DFT results

Compound & Symmetry & System & Method & Adsorption energy of intact H$_{2}$ from a machine-learned potential, with geometries optimized by the same potential [eV] \\
\hline
PdLi & P-6m2 & (10-11) surface & PET-MAD & -0.12 \\